Compound & Case & Theory & Remark & Result \\
\hline
aqueous Ge-H bond breaking on germanium (Ge(GeH₃)₂(OH)-H cluster) with HF as the etching species & direct reaction in 1 M etchant without forming an adduct, 3 extra explicit solvent waters & ωB97M-V/C-PCM//B3LYP-D4 & this method missed its lab check; the change with temperature is unreliable; ωB97M-V's barriers for Ge and SiGe are far above those from measured etch rates & log10 of the Eyring rate per bond in s⁻¹ (80 °C, 1 mol/L of etchant) -7.7 \\
Ge-Si bond breaking by HF(aq) in SiGe modeled as a GeH(OH)₂-SiH₃ cluster & explicit solvation by 3 further H2O, 1 mol dm⁻³ etchant, by an associative mechanism & DLPNO-CCSD(T)/CBS//B3LYP-D4 plus ωB97M-V/SMD solvation & this method missed its lab check; the change with temperature is unreliable; ωB97M-V's barriers for Ge and SiGe are far above those from measured etch rates & log10 of the Eyring rate per bond in s⁻¹ (80 °C, 1 mol/L of etchant) -14.2 \\
the aqueous cleavage of the Si-N bond of Si(NH2)F2-NHSiH3 (a cluster model of silicon nitride) by OH⁻ & 3 further explicit waters, etchant at 1 mol/L, associative path & PBE0-D3(BJ)/SMD//B3LYP-D4 & this method missed its lab check; the change with temperature is unreliable; ωB97M-V's Si-N barriers are far below those from measured etch rates & log10 of the Eyring rate per bond in s⁻¹ (80 °C, 1 mol/L of etchant) 4.5 \\
ethylenediamine-mediated hydrolysis of the Ge–Si linkage in the SiGe model compound Ge(SiH₃)(OH)₂-SiH₃ under aqueous conditions & explicit solvation by 3 further H2O, 1 mol dm⁻³ etchant, by an associative mechanism & PBE0-D3(BJ)/SMD//B3LYP-D4 & this method missed its lab check; the change with temperature is unreliable; ωB97M-V's barriers for Ge and SiGe are far above those from measured etch rates & log10 of the Eyring rate per bond in s⁻¹ (80 °C, 1 mol/L of etchant) -1.9 \\
the aqueous cleavage of the Si-O bond of Si(OH)F2-OSiH3 (a cluster model of SiO2) by water (helped by H3PO4) & 3 further explicit waters, etchant at 1 mol/L, associative path & DLPNO-CCSD(T)/CBS//B3LYP-D4 plus ωB97M-V/SMD solvation & this method missed its lab check; the change with temperature is unreliable & log10 of the Eyring rate per bond in s⁻¹ (80 °C, 1 mol/L of etchant) 0.2; log10 of the Eyring rate per bond in s⁻¹ (160 °C, 1 mol/L of etchant) 0.5 \\
reaction of the HF₂⁻ anion with SiH(OH)₂–GeH₃ (model compound for SiGe) that cleaves the Si–Ge linkage in water & explicit solvation by 3 further H2O, 1 mol dm⁻³ etchant, by an associative mechanism & LC-ωPBE-D3(BJ)/SMD//B3LYP-D4 & this method missed its lab check; the change with temperature is unreliable; ωB97M-V's barriers for Ge and SiGe are far above those from measured etch rates & log10 of the Eyring rate per bond in s⁻¹ (80 °C, 1 mol/L of etchant) 2.8 \\
reaction of the HF₂⁻ anion with Ga(OH)F(H₂O)–OGa(OH)₂(H₂O) (model compound for Ga₂O₃) that cleaves the Ga–O linkage in water & plus 3 explicit H2O, etchant conc. 1 M, route beginning with attachment of the incoming group to the metal & PBE0-D3(BJ)/SMD//B3LYP-D4 & this method missed its lab check; the change with temperature is unreliable; the metal has fewer neighbors than in many solids, so may react far more easily than its film; the metal may hold too few waters; ωB97M-V's barriers on metals are below measured ones; forms with a further bridge, which can be much lower, were left out & log10 of the Eyring rate per bond in s⁻¹ (80 °C, 1 mol/L of etchant) 8.0 \\
aqueous-phase attack of the OH⁻ ion that cleaves the Si–N bond of Si(OH)₃-NHSi(OH)₃ (a cluster representing silicon nitride) & explicit solvation by 3 further H2O, 1 mol dm⁻³ etchant, by an associative mechanism & LC-ωPBE-D3(BJ)/SMD//B3LYP-D4 & this method missed its lab check; the change with temperature is unreliable; ωB97M-V's Si-N barriers are far below those from measured etch rates & log10 of the Eyring rate per bond in s⁻¹ (80 °C, 1 mol/L of etchant) 5.5 \\
aqueous Si-N scission with F⁻ as the etching species (Si(NH₂)₃-NHCH₃ cluster for SiCN) & explicit solvation by 3 further H2O, 1 mol dm⁻³ etchant, by an associative mechanism & ωB97M-V/C-PCM//B3LYP-D4 & this method missed its lab check; the change with temperature is unreliable; ωB97M-V's Si-N barriers are far below those from measured etch rates & log10 of the Eyring rate per bond in s⁻¹ (80 °C, 1 mol/L of etchant) -0.1 \\
aqueous cleavage of the Ti-O bond of Ti(OH)3-OSi(OH)3 (a cluster model of a silicate of Ti) by water & model with 3 extra explicit waters, bond hydrolysis in pure water & PBE0-D3(BJ)/SMD//B3LYP-D4 & this method missed its lab check; the change with temperature is unreliable; the metal has fewer neighbors than in many solids, so may react far more easily than its film; the metal may hold too few waters; ωB97M-V's barriers on metals are below measured ones; forms with a further bridge, which can be much lower, were left out & log10 of the Eyring rate per bond in s⁻¹ (80 °C, in pure water) 7.3; log10 of the Eyring rate per bond in s⁻¹ (160 °C, in pure water) 6.5 \\
the aqueous cleavage of the Si-O bond of Si(OH)3-OSi(OH)3 (a cluster model of SiO2) by OH⁻ & 3 further explicit waters, etchant at 1 mol/L, associative path & PBE0-D3(BJ)/SMD//B3LYP-D4 & this method missed its lab check; the change with temperature is unreliable & log10 of the Eyring rate per bond in s⁻¹ (80 °C, 1 mol/L of etchant) 5.1 \\
H₂O₂-mediated Si–O bond scission in the SiO₂ model cluster Si(OSiH₃)(OH)₂-OSiH₃ in water without cleavage of the etchant's O–O bond & explicit solvation by 3 further H2O, 1 mol dm⁻³ etchant, by an associative mechanism & r²SCAN-D4/SMD//B3LYP-D4 & this method missed its lab check; the change with temperature is unreliable & log10 of the Eyring rate per bond in s⁻¹ (80 °C, 1 mol/L of etchant) -0.3 \\
aqueous Zr-O scission with F⁻ as the etching species (Zr(OH)₃-OZr(OH)₃ cluster for ZrO₂) & plus 3 explicit H2O, etchant conc. 1 M, route beginning with attachment of the incoming group to the metal & ωB97M-V/C-PCM//B3LYP-D4 & this method missed its lab check; the change with temperature is unreliable; the metal has fewer neighbors than in many solids, so may react far more easily than its film; the metal may hold too few waters; ωB97M-V's barriers on metals are below measured ones; forms with a further bridge, which can be much lower, were left out & log10 of the Eyring rate per bond in s⁻¹ (80 °C, 1 mol/L of etchant) 3.5 \\
the aqueous cleavage of the Si-N bond of Si(OH)3-NHSiH3 (a cluster model of silicon nitride) by water (helped by ethylenediamine) & 3 further explicit waters, etchant at 1 mol/L, associative path & r²SCAN-D4/SMD//B3LYP-D4 & this method missed its lab check; the change with temperature is unreliable; ωB97M-V's Si-N barriers are far below those from measured etch rates & log10 of the Eyring rate per bond in s⁻¹ (80 °C, 1 mol/L of etchant) 3.5 \\
the aqueous cleavage of the Si-H bond of Si-H on the dimer of a nine-atom cage cut from Si(100) and capped with H (a cluster model of silicon) by HF2⁻ & 3 further explicit waters, etchant at 1 mol/L, associative path & r²SCAN-D4/SMD//B3LYP-D4 & this method missed its lab check; the change with temperature is unreliable & log10 of the Eyring rate per bond in s⁻¹ (80 °C, 1 mol/L of etchant) -2.8 \\
Si–N bond-breaking reaction of SiF₃-N(SiH₃)₂ (a cluster representing silicon nitride) with F⁻ and NH₄⁺ in water & 3 more waters included explicitly, 1 mol dm⁻³ etchant with its components already associated, proceeds associatively & PBE0-D3(BJ)/SMD//B3LYP-D4 & this method missed its lab check; the change with temperature is unreliable; ωB97M-V's Si-N barriers are far below those from measured etch rates & log10 of the Eyring rate per bond in s⁻¹ (80 °C, 1 mol/L of preassociated etchant) 6.1 \\
reaction in water in which HO₂⁻ retains its O–O bond while cleaving the Al–N bond of an Al(OH)₂(H₂O)-NHAl(OH)₂(H₂O) cluster used to model AlN & plus 3 explicit H2O, etchant conc. 1 M, route beginning with attachment of the incoming group to the metal & r²SCAN-D4/SMD//B3LYP-D4 & this method missed its lab check; the change with temperature is unreliable; the metal has fewer neighbors than in many solids, so may react far more easily than its film; the metal may hold too few waters; ωB97M-V's barriers on metals are below measured ones; forms with a further bridge, which can be much lower, were left out & log10 of the Eyring rate per bond in s⁻¹ (80 °C, 1 mol/L of etchant) 3.6 \\
reaction of Si(CH₃)₃-OSi(CH₃)₃ with the OH⁻ ion in water that breaks the Si-O bond & explicit solvation by 3 further H2O, 1 mol dm⁻³ etchant, by an associative mechanism & ωB97M-V/C-PCM//B3LYP-D4 & this method missed its lab check; the change with temperature is unreliable & log10 of the Eyring rate per bond in s⁻¹ (80 °C, 1 mol/L of etchant) -2.2 \\
Ge(GeH₃)₂F-GeH₃ + CH3COOOH reaction (aqueous Ge-Ge oxidation, cluster model of Ge) & concerted oxidation with 3 additional explicit waters, etchant concentration 1 mol L⁻¹ & ωB97M-V/C-PCM//B3LYP-D4 & this method missed its lab check; the change with temperature is unreliable; probably too high, as this functional overestimates saddles with a long O-O bond; ωB97M-V's barriers for Ge and SiGe are far above those from measured etch rates & log10 of the Eyring rate per bond in s⁻¹ (80 °C, 1 mol/L of etchant) -9.9 \\
the aqueous cleavage of the Ge-Ge bond of GeH2F-GeH3 (a cluster model of germanium) by water & 3 further explicit waters, in pure water, associative path & LC-ωPBE-D3(BJ)/SMD//B3LYP-D4 & this method missed its lab check; the change with temperature is unreliable; ωB97M-V's barriers for Ge and SiGe are far above those from measured etch rates & log10 of the Eyring rate per bond in s⁻¹ (80 °C, in pure water) -12.4; log10 of the Eyring rate per bond in s⁻¹ (160 °C, in pure water) -9.2 \\
Ga-P bond breaking by HF(aq) in GaP modeled as a Ga(OH)₂(H₂O)-PH₂ cluster & plus 3 explicit H2O, etchant conc. 1 M, route beginning with attachment of the incoming group to the metal & r²SCAN-D4/SMD//B3LYP-D4 & this method missed its lab check; the change with temperature is unreliable; the metal has fewer neighbors than in many solids, so may react far more easily than its film; the metal may hold too few waters; ωB97M-V's barriers on metals are below measured ones & log10 of the Eyring rate per bond in s⁻¹ (80 °C, 1 mol/L of etchant) 3.9 \\
the aqueous cleavage of the Si-H bond of Si(SiH3)3-H (a cluster model of silicon) by water (helped by NH3) & 3 further explicit waters, etchant at 1 mol/L, associative path & ωB97M-V/C-PCM//B3LYP-D4 & this method missed its lab check; the change with temperature is unreliable & log10 of the Eyring rate per bond in s⁻¹ (80 °C, 1 mol/L of etchant) -5.7 \\
aqueous-phase hydrolysis of the Si-O linkage by water in the Si(OH)₂F-OSi(OH)₃ cluster representing SiO₂ & in neat water with 3 additional explicit waters, associative route & r²SCAN-D4/SMD//B3LYP-D4 & this method missed its lab check; the change with temperature is unreliable & log10 of the Eyring rate per bond in s⁻¹ (80 °C, in pure water) 4.6; log10 of the Eyring rate per bond in s⁻¹ (160 °C, in pure water) 4.3 \\
oxidation of the Si-Ge bond in the SiGe cluster model Si(OH)₃-GeH₃ by aqueous peracetic acid & 1 M etchant, +3 explicit H2O, multi-step oxidation & ωB97M-V/C-PCM//B3LYP-D4 & this method missed its lab check; the change with temperature is unreliable; ωB97M-V's barriers for Ge and SiGe are far above those from measured etch rates & log10 of the Eyring rate per bond in s⁻¹ (80 °C, 1 mol/L of etchant) -4.0 \\